DFT results

r2SCAN predicts that orthorhombic LaMg$_{2}$TaN$_{4}$ (Pmn2$_{1}$) (temperature: 600 K) has a median group velocity of heat-carrying phonons along the direction of lowest thermal conductivity of 1.9 km/s and a median lifetime of the phonons responsible for heat conduction along the hardest heat-flow direction of 14 ps.

r2SCAN predicts that 4H-carborundum (P6$_{3}$mc) (temperature: 600 K) has a median free path ℓ of the phonons that carry heat of 140 nm, a v$_{median}$ of heat-carrying phonons of 7.0 km/s and a median lifetime of heat-carrying phonons of 17 ps.

r2SCAN+U predicts that triclinic LiMnO(AsO$_{4}$) (P$\bar{1}$) (temperature: 300 K) has a median free path ℓ of the phonons that carry heat of 27 nm, a v$_{median}$ of heat-carrying phonons of 3.8 km/s and a median lifetime of heat-carrying phonons of 6.6 ps.

r2SCAN with spin–orbit coupling gives electrons as charge carriers in monoclinic YBi$_{2}$InO$_{6}$ (P2$_{1}$/c) a thermoelectric power (TEP) at 300 K with doping of 1e+18 per cubic centimetre of -616 uV/K, a thermoelectric power (TEP) at 300 K with doping of 1e+19 per cubic centimetre of -418 uV/K, a thermoelectric power (TEP) at 300 K with doping of 1e+20 per cubic centimetre of -226 uV/K and a thermoelectric power (TEP) at 300 K with doping of 1e+21 per cubic centimetre of -64 uV/K.

r2SCAN gives cubic CuBe (Pm$\bar{3}$m) a resistivity temperature coefficient α at 300 K of 0.43 % per K, a ρ(77 K) of 0.40 μΩ·cm, a 8 nm wire resistivity at 300 K along the best of three axes of 9.9 μΩ·cm, a current-weighted electron mean free path at 300 K of 17 nm, a Drude scattering time τ at 300 K of 13 fs and an electronic heat conductivity λ$_{e}$ at 300 K by the Wiedemann–Franz–Lorenz law of 190 W/m·K.

r2SCAN gives triclinic Y$_{2}$CuGe$_{4}$O$_{12}$ (P$\bar{1}$) a specific heat at constant volume at 298 K of 0.481 J/(g K).

r2SCAN+rVV10 gives tetragonal SrAu$_{2}$S$_{2}$ (I4$_{1}$/amd) a r.m.s. amplitude of thermal vibration of Sr along the c-axis at T = 298 K of 0.111 Å, a u$_{rms}$ of Sr perpendicular to c at 298 K of 0.136 Å, a r.m.s. amplitude of thermal vibration of Au along the c-axis at T = 298 K of 0.139 Å, a u$_{rms}$ of Au perpendicular to c at 298 K of 0.137 Å, a r.m.s. amplitude of thermal vibration of S along the c-axis at T = 298 K of 0.113 Å and a u$_{rms}$ of S perpendicular to c at 298 K of 0.134 Å.

HSE06 with spin–orbit coupling predicts that p-type carriers in orthorhombic PdPtS$_{2}$ (Pmmm) has a maximum PF/τ at 300 K of 21 ×10¹⁰ W/(m K² s), a maximum PF/τ at 600 K of 60 ×10¹⁰ W/(m K² s) and a maximum PF/τ at 900 K of 94 ×10¹⁰ W/(m K² s).